Computed values

tetragonal BaCdSnTe4 (I-4, No. 82) / Slack's formula on r2SCAN's elastic constants / κL (Slack, 300 K): 1.3 W/(m·K)
cubic BaThS6 (Pm-3, No. 200) / Slack's formula on r2SCAN's elastic constants / κL (Slack, 300 K): 11.4 W/(m·K)